Calculated properties

1. Mn4CoAu (201) (space group P4_2/mmc): r²SCAN E_vac − EF 3.91 eV
2. CeMnFeB6 (space group Pbam), (311) surface: r²SCAN E_vac − EF 3.74 eV
3. TiNbAs2 (001) (space group P2_1/m): r²SCAN E_vac − EF 4.65 eV
4. Y3Rh2Sb3 (space group R-3m), (01-18) surface: r²SCAN E_vac − EF 3.89 eV
5. ScMnNi4 (100) (space group F-43m): r²SCAN E_vac − EF 4.37 eV
6. tetragonal MnCuAs (space group P4/nmm), (111) surface: r²SCAN E_vac − EF 4.37 eV
7. Zr2AlN (space group P63/mmc), (10-13) surface: r²SCAN E_vac − EF 3.79 eV
8. WOs (100) (space group Pmma): r²SCAN E_vac − EF 4.87 eV
9. ScNi4P2 (10-17) (space group R-3m), no spin: r²SCAN E_vac − EF 4.65 eV
10. Lu2NiIn2Sn4 (041) (space group Cmmm), no spin: r²SCAN E_vac − EF 3.91 eV
11. Fe2TiGa (space group Fm-3m), (110) surface: r²SCAN E_vac − EF 4.35 eV
12. Co6RhPt (112) (space group P4/mmm): r²SCAN E_vac − EF 4.97 eV
13. Mg2NiRh5B2 (space group P4/mbm), (311) surface: r²SCAN E_vac − EF 4.41 eV
14. V3CoNi2Si3 (010) (space group Pnma): r²SCAN E_vac − EF 4.62 eV
15. Ta2Co3Ni (02-21) (space group R-3m): r²SCAN E_vac − EF 4.41 eV
16. Co3B (010) (space group Cmcm): r²SCAN E_vac − EF 4.79 eV
17. NaLiInGe (0001) (space group P-3m1): r²SCAN E_vac − EF 2.08 eV
18. Th2C2Sb (101) (space group C2/c): r²SCAN E_vac − EF 3.25 eV
19. SrNi5 (101) (space group Pnma): r²SCAN E_vac − EF 3.05 eV
20. ScAu2Zn (111) (space group Fm-3m): r²SCAN E_vac − EF 4.49 eV
21. Pt2Al3Si (space group Pmma), (100) surface: r²SCAN E_vac − EF 4.62 eV
22. Ca2La6YNi3N9 (100) (space group C2/m): r²SCAN E_vac − EF 2.42 eV
23. NiAs-type MnSb (21-30): r²SCAN E_vac − EF 4.47 eV
24. Co2Pd3CuZn6 (01-14) (space group P-3m1): GGA-PBEsol E_vac − EF 4.76 eV